DFT results

## Bi2Te2Se, sheet, +0.75% biaxial strain in its plane
PBE+rVV10L results
harmonic average of the effective mass of holes over crystal directions: 0.605 mₑ
strain energy: 0.796 meV atom⁻¹
average in-plane stress (tensile positive): 0.551 N/m

## Al2 In2 O1 S5 in #5, -1% uniaxial strain along [100]
DFT-PBE results
harmonic average of the effective mass of holes over crystal directions: 0.522 mₑ

## B2 In1 N3 in #193
DFT (LDA) results
harmonic average of the effective mass of holes over crystal directions: 1.038 mₑ

## 4H-SiC, +3% uniaxial strain along [0001]
DFT-PBEsol results
harmonic average of the effective mass of holes over crystal directions: 0.674 mₑ
experimental value: unstrained SiC (4H, P63mc): hole mass = 1 m_e (300 K)